First-principles data

Q: What does PBE+D3(BJ) give for ordered W0.75Mo0.25Se2 (Pmm2, no. 25)?
A: The volume is 20 Å³/atom.

Q: What does MACE-MPA-0 (machine-learned potential) give for CGeSi10 (Cm, no. 8)?
A: The volume is 19 Å³/atom.